Calculated properties

Ti2TaMoSi4 in Pmm2
functional: PET-OMat-S (machine-learned potential)
softest optical mode frequency at q = 0 (negative if unstable): 109.9 cm^-1

B1 lead selenide, (111) biaxial strain, ε = -1%
functional: GGA-PBEsol
softest optical mode frequency at q = 0 (negative if unstable): 56.31 cm^-1

CdMg4S4Te in R3m
functional: PET-OMat-S (machine-learned potential)
softest optical mode frequency at q = 0 (negative if unstable): 30.12 cm^-1

InNi2Sb in P-6m2
functional: SevenNet-0 (machine-learned potential)
softest optical mode frequency at q = 0 (negative if unstable): 107.1 cm^-1

TiSnO4 in Pnc2, -0.8% uniaxial strain along [010]
functional: GGA-PBE
softest optical mode frequency at q = 0 (negative if unstable): 144.3 cm^-1
direction-averaged optical dielectric constant: 5.580
zero-frequency electronic refractive index (directional average): 2.362

GeSn2N4 in I-42d
functional: PET-MAD-S 1.6 (machine-learned potential)
softest optical mode frequency at q = 0 (negative if unstable): 89.63 cm^-1

hcp lanthanum
functional: AM05
softest optical mode frequency at q = 0 (negative if unstable): 34.06 cm^-1

hafnium germanate in Cmmm
functional: GGA-PBE
remark: doubtful
softest optical mode frequency at q = 0 (negative if unstable): 137.9 cm^-1

lonsdaleite (C) in P63/mmc
functional: GGA-PBEsol
softest optical mode frequency at q = 0 (negative if unstable): 518.4 cm^-1

Al2PSb in R3m, pressurized to 2 GPa
functional: GGA-PBE
softest optical mode frequency at q = 0 (negative if unstable): 70.68 cm^-1

WC-type molybdenum phosphide, +2.4% (0001) biaxial strain, out-of-plane dimension fixed
functional: GGA-PBE
softest optical mode frequency at q = 0 (negative if unstable): 352.9 cm^-1

Mg2SSe in Pmn2_1
functional: GGA-PBE
softest optical mode frequency at q = 0 (negative if unstable): 66.85 cm^-1

GaAlAsSb in P3m1
functional: PET-OMAD-S (machine-learned potential)
softest optical mode frequency at q = 0 (negative if unstable): 48.82 cm^-1

YSc2InN4 in P4/mmm
functional: MACE-MPA-0 (machine-learned potential)
softest optical mode frequency at q = 0 (negative if unstable): 98.12 cm^-1

Rb2Te in P63/mmc, at 6 GPa
functional: PET-MAD-S 1.6 (machine-learned potential)
softest optical mode frequency at q = 0 (negative if unstable): 58.60 cm^-1

stannite Cu2ZnGeTe4, uniaxially strained by +3% along [001], zero transverse strain
functional: GGA-PBEsol
softest optical mode frequency at q = 0 (negative if unstable): 54.83 cm^-1

SbNbO4 in Cmmm, pressurized to 8 GPa
functional: GGA-PBEsol
remark: doubtful
softest optical mode frequency at q = 0 (negative if unstable): -162.4 cm^-1

Ga5AlSb6 in R3
functional: PET-OMat-S (machine-learned potential)
softest optical mode frequency at q = 0 (negative if unstable): 42.28 cm^-1

1T-platinum diselenide, pressurized to 0.5 GPa
functional: DFT-LDA
softest optical mode frequency at q = 0 (negative if unstable): 164.9 cm^-1

GeSiO4 in Cmmm
functional: GGA-PBE
softest optical mode frequency at q = 0 (negative if unstable): 180.2 cm^-1

NbCrN in P4/nmm, -0.5% biaxial strain in the (001) plane
functional: r²SCAN
softest optical mode frequency at q = 0 (negative if unstable): 143.2 cm^-1

In8Te2Se3S3 in P3m1
functional: PET-OMat-S+D3(BJ) (machine-learned potential)
softest optical mode frequency at q = 0 (negative if unstable): 13.06 cm^-1

ε-zirconium dihydride
functional: r²SCAN
softest optical mode frequency at q = 0 (negative if unstable): 1005 cm^-1

K2NaCl3 in P-3m1
functional: GGA-PBEsol
softest optical mode frequency at q = 0 (negative if unstable): 76.51 cm^-1
direction-averaged optical dielectric constant: 2.457
zero-frequency electronic refractive index (directional average): 1.567
optical birefringence (extraordinary minus ordinary): 0.006